{"formula": "PtCoFe2", "sg": "Cmcm, No. 63", "case": "(001) slab, thickness t = 4.1 Å", "xc": "SevenNet-l3i5 (machine-learned potential)", "surface energy σ [J/m2]": 1.44}
{"formula": "high quartz (silicon dioxide)", "experiment": "SiO2 (amorphous): electron mass = 0.5 m_e (film, tunnelling effective mass, thermally grown thin oxide, Fowler-Nordheim tunnelling)", "xc": "LDA", "electron effective mass [m_e]": 0.53}
{"formula": "AgSi4", "sg": "Fmmm, No. 69", "case": "(100) slab, thickness t = 7.4 Å", "xc": "PBEsol", "average distance from each atom to its closest neighbor [Å]": 2.411, "vertical distance between the film's topmost and bottommost nuclei [Å]": 5.702, "minimum interatomic distance [Å]": 2.324}
{"formula": "Ga4In2SeS5", "case": "neutral V_Ga defect (site 3 of 4) in a sheet, 36 atoms per supercell, pure elements as reference", "xc": "r2SCAN+D3(BJ)-ATM", "ΔEf [eV]": 3.04}
{"formula": "niobium phosphide (NbP)", "sg": "I41md, No. 109", "case": "(110) slab, thickness t = 7.1 Å", "xc": "PW91", "WF [eV]": 3.99}
{"formula": "SnSb2Te4", "sg": "R-3m, No. 166", "case": "nanosheet, N = 2 layers", "xc": "PBE", "electron affinity (EA) [eV]": 4.29}
{"formula": "AlIn2As3", "sg": "I-4m2, No. 119", "case": "(100) slab, thickness t = 6.4 Å", "xc": "HSE06@PBE", "calculated bandgap energy [eV]": 0.93}
{"formula": "Sn2GeTe3Se3", "case": "nanosheet", "xc": "PBE+D3(BJ)", "density of states within about 0.4 eV of the Fermi energy [states/eV per atom]": 0.390}
{"formula": "Ti2HfN3", "sg": "C2/c, No. 15", "case": "(010) slab, thickness t = 13.8 Å", "xc": "PBE", "remark": "doubtful: it includes the strain energy of another functional's geometry", "surface energy σ [J/m2]": 2.74}
{"formula": "TiHfN2", "sg": "Pmmn, No. 59", "xc": "SevenNet-0 (machine-learned potential)", "GH [GPa]": 110.6, "aggregate Young's modulus Y (VRH) [GPa]": 294.3, "Voigt-Reuss-Hill Poisson ratio ν_VRH": 0.331, "speed of sound (longitudinal, polycrystalline) [km s⁻¹]": 6.663, "transverse elastic wave velocity in the polycrystal [km s⁻¹]": 3.352, "ΘD (elastic) [K]": 507.4}
{"formula": "Si", "sg": "Ia-3", "case": "Al substituting for Si, 1 in 32", "xc": "PET-OMAD-S (machine-learned potential)", "substitution energy E_sub [eV]": 0.44}
{"formula": "CsCl-type thallium(I) iodide", "case": "(110) slab, thickness t = 11.9 Å", "experiment": "TlI (Cmcm): ionisation energy = 5.6 eV (photoelectric emission)", "xc": "LDA", "IP [eV]": 5.69}
{"formula": "Zr2Hf3N5", "sg": "C2/m, No. 12", "case": "neutral V_N defect (site 3 of 3), 30 atoms per supercell, pure elements as reference", "xc": "PBEsol", "remark": "doubtful", "ΔEf [eV]": 3.73}
{"formula": "tantalum diboride (TaB2)", "case": "slab cut parallel to the (11-20) plane, with a thickness of about 9 Å", "xc": "PW91", "density of states within about 0.2 eV of the Fermi energy [states/eV per atom]": 0.281}
{"formula": "HfTi2CN2", "sg": "P-3m1, No. 164", "case": "(10-10) slab, thickness t = 5.3 Å", "xc": "WC", "remark": "doubtful: it includes the strain energy of another functional's geometry", "surface energy σ [J/m2]": 3.46}
{"formula": "bcc iron", "sg": "Im-3m, No. 229", "case": "(111) slab, thickness t = 9.0 Å", "experiment": "Fe (Im-3m): mean surface energy = 2 J/m² (rounded value)", "xc": "PBE", "surface energy σ [J/m2]": 2.76}
{"formula": "titanium monosilicide (TiSi)", "sg": "Cmmm, No. 65", "case": "Mn_Ti defect, 1 of 16 replaced", "xc": "PBE", "density of states within about 0.4 eV of the Fermi energy [states/eV per atom]": 0.649, "DOS spin polarization near EF [%]": 2.72, "total spin magnetic moment of the cell [μB]": 2.581, "largest local spin magnetic moment μ_spin [μB]": 2.424}
{"formula": "In4SbAs3", "sg": "P-42m", "case": "under +3% of biaxial strain in the (001) plane", "xc": "r²SCAN", "calculated electronic gap between occupied and empty levels [eV]": 0.057}
{"formula": "Mg2Cd2HgSe5", "sg": "C2", "xc": "PBEsol", "E_f [eV per atom]": -0.75}
{"formula": "WNbSSe3", "sg": "P3m1, No. 156", "case": "As_S defect, 1 of 4 replaced", "xc": "PET-OMAD-S (machine-learned potential)", "remark": "doubtful: it includes the strain energy of another functional's geometry", "substitution energy E_sub [eV]": 1.52}
{"formula": "ZnHg2SeTe2", "sg": "Imm2, No. 44", "xc": "PBEsol", "a-axis length [Å]": 4.382, "b-axis lattice constant [Å]": 4.417, "length of lattice vector c [Å]": 18.71, "theoretical density [g/cm3]": 7.344, "average distance from each atom to its closest neighbor [Å]": 2.654, "minimum interatomic distance [Å]": 2.514}
{"formula": "AlIn2P2As", "sg": "P3m1, No. 156", "case": "(11-20) slab, thickness t = 4.2 Å", "xc": "HSE06@PBE", "electron affinity (EA) [eV]": 3.37}
{"formula": "SnNi3", "sg": "P63/mmc, No. 194", "experiment": "a = 5.286, c = 4.243 Å (DO19 (r))", "xc": "PBEsol", "a-axis length [Å]": 5.230, "length of lattice vector c [Å]": 4.195}
{"formula": "HfZrC", "sg": "Pmn21", "case": "Ta substituting for Hf, 1 in 8", "xc": "PET-MAD-S 1.6 (machine-learned potential)", "substitution energy E_sub [eV]": 0.07}